Calculated properties

amorphous SiO2 surface with an OH density of 4.1 nm⁻², tetrakis(dimethylamido)hafnium adsorbed on a full inhibitor layer of 2,2,6,6-tetramethyl-3,5-heptanedione (enol) (bound by Hthd + OH* → C11H19O2* + H2O; 1.4 per nm²), less one molecule per cell,, in-plane cell area 1.45 nm², pressure of the gas 10 Pa / transition-state theory on r²SCAN+rVV10 (remark: not checked against measurements; one patch of a glass that a learned potential made; the slab has a lower form; with estimated vibrations) / log10 of the equilibrium fractional coverage by the intact molecule, ignoring reactions (250 °C): -7.9